Computed values

Formula, Symmetry, System, Theory, Remark, Result
amorphous In-Ga-Zn-O (In:Ga:Zn = 2:1:3), -, "Zn atom (bonded to 4 O at 1.89 to 2.03 Å), pristine, quenched model 5", r²SCAN with semicore states, such values missed their lab check; a learned potential made the glass, C_Q(⁶⁷Zn) -24.7 MHz
hydroxylated wurtzite ZnO(0001) (5.6 bridging OH/nm²), -, "surface Zn atom (bonded to 4 O; 1.2 Å below the adsorbate-free surface's top heavy atom; one of 3 alike) beside reacted B2H6 (rearranged), surface concentration Γ = 0.92 nm⁻²", r²SCAN ΔSCF on r²SCAN+rVV10 geometries, "its lab check passed, but had no case like this; the slab has an unscreened polarization field; the slab's own field lowers the top's lines by roughly 0.2 eV against the substrate's; its calibration, in a metal, may not carry over; other products may be lower", "EB(Zn 2p3/2) (adsorbate-free surface E_vac = 0, calibrated to one experimental line) 1024.55 eV"
6-cation-layer brookite TiO2(010) slab in vacuum, -, "HF adsorbed on both surfaces at 2 per 47 Å² each, indexed to lattice parameters 9.2, 5.4 and 5.1 Å", r²SCAN+rVV10, not checked against measurements; sensitive to the arrangement of H, average bond distance in metal layer 1 counting from the face with the higher vacuum energy 1.891 angstrom; average bond distance in metal layer 2 counting from the face with the higher vacuum energy 1.937 angstrom; average bond distance in metal layer 3 counting from the face with the higher vacuum energy 1.942 angstrom; average bond distance in metal layer 4 counting from the face with the higher vacuum energy 1.942 angstrom; average bond distance in metal layer 5 counting from the face with the higher vacuum energy 1.936 angstrom; average bond distance in metal layer 6 counting from the face with the higher vacuum energy 1.888 angstrom
alpha-Al2O3, R-3c, "complex formed by Cl replacing O and Ga replacing Al (Cl(O)–Ga(Al)), charge +2, spin 1/2, about C1 symmetry, nucleus: Cl with 3 Al at 2.14 to 2.27 Å and 1 Ga at 2.33 Å, part of the defect, 2.76 Å from the atom with the most spin", HSE, -, ³⁵Cl NQCC 14.0 MHz; asymmetry parameter η 0.61; spin-up minus spin-down electron count in the atom's Voronoi cell 0.006 electrons; atomic p spin population ρp (PAW sphere) 0.006 electrons
TiAlN2, I41/amd, "one Ar atom captured by the N monovacancy, Ar next to 3 Al, 3 Ti and 10 N", r²SCAN, -, "Ar vibrational energy ħω (lowest of three modes, frozen host lattice) 29 meV; Ar LVM energy (middle of 3 modes, fixed host) 35 meV; highest vibrational mode energy ħω of Ar (host atoms fixed) 42 meV"
TaN, P-62m, "vacancy-mediated migration of Os, substitutional on the Ta site, paired with V_Ta", RPBE on r²SCAN geometries, the same calculation in r2SCAN missed its lab check; may not be converged with the cell's size, Q at fixed vacancy concentration 3.04 eV
an O vacancy with 2 N in place of 2 O beside it near the interface of amorphous Al2O3 on amorphous SiO2, -, 1.2 Å into the amorphous Al2O3 from interface 1, HSE, one site in one model; one charge is only metastable; includes a wider rearrangement of the stack; an unsure charge correction; this method missed its lab check, (-2/-3) charge transition level above the a-Al2O3 VBM 7.21 eV
w-AlN, -, "Ca replacing Al (Ca(Al)), charge +1, spin 1, about Cs symmetry, nucleus: N with 4 Al at 1.85 to 1.90 Å, 2.82 Å from the atom with the most spin, mean of 2 alike", r²SCAN on HSE06 geometries, -, ¹⁴N nuclear quadrupole coupling constant 0.18 MHz; spin-up minus spin-down electron count in the atom's Voronoi cell 0.063 electrons
F-43m ZnTe containing 5.6×10²⁰ cm⁻³ of Al_Zn defects (3.12% of Zn sites), -, "regular array of uncharged dopant atoms, r2SCAN+rVV10-optimized cell of the undoped host, spin-orbit effects omitted", r²SCAN, not checked against measurements; the sampled k-points may miss some valleys, "EF relative to the CB edge (undoped host, equal number of excess electrons, jellium countercharge) 0.576 eV"
amorphous In-Ga-Zn-O (In:Ga:Zn = 3:1:2), -, "Ga atom (bonded to 4 O; 2.27 Å from the defect) at interstitial H (charge -1; as a hydroxyl; nearest metals Ga at 2.3 Å, Zn at 2.6 Å, In at 2.7 Å, Ga at 2.8 Å and In at 2.8 Å)", r²SCAN, "not checked against measurements; a learned potential made the glass; it may ionize in a larger cell; metals trap two of the electrons, and in HSE06 such forms are almost never as stable as charge +1; without the cell's charged background, about 0.2 eV higher per unit of positive charge; with the core hole its sign may differ", initial-state Ga 1s core-level binding energy shift relative to the Ga average in the defect-free film 0.52 eV; initial-state Ga 1s core-level binding energy shift relative to the same atom in the defect-free structure 0.39 eV
a-BN (sp²), -, "reaction B-N + HBr → B-Br + H-N of one molecule with one B-N bond, in the pre-reactive complex formed at one typical 1.44 Å bond, where the B to be attacked has 3 N neighbours in the host and the leaving N binds 3 B at 110° and 119° to that bond", r²SCAN+rVV10, the glass is a bond-switching model, QTAIM charge of the attacked B center 2.25 e; net atomic charge of the leaving N from Bader analysis -2.26 e; Bader charge q of the Br from the incoming molecule -0.14 e; net atomic charge of the transferred H from Bader analysis 0.17 e
amorphous In-Ga-Zn oxide (In:Ga:Zn = 4:2:3), -, "O atom (bonded to 4 In; 2.38 Å from the defect) at an O vacancy holding one H (charge -1; as H on metal; the missing O was bonded to 3 In and 1 Zn; nearest metals In at 2.0 Å, In at 2.0 Å, Zn at 2.3 Å, In at 2.7 Å and Zn at 3.2 Å)", LAK on r²SCAN geometries, "such values missed their lab check; a learned potential made the glass; it may ionize in a larger cell; metals trap two of the electrons, and in HSE06 such forms are almost never as stable as charge +1", ¹⁷O QCC (C_Q) -4.24 MHz